Simulation summary

With rev-vdW-DF2//r2SCAN+rVV10, we obtain for the reaction MoF6 → MoF5* + F* at a full inhibitor layer of acetylacetone (enol) (bound by Hacac → C5H7O2* + H*; 0.7 per nm²) on amorphous SiO2 with 4.1 OH per nm² (1.45 nm² cell) (remark: not checked against measurements; from a constrained structure, not a true saddle; one patch of a glass that a learned potential made; the slab has a lower form) an apparent activation energy relative to the separated reactants of 0.35 eV and an activation barrier from the adsorbed state of 0.95 eV.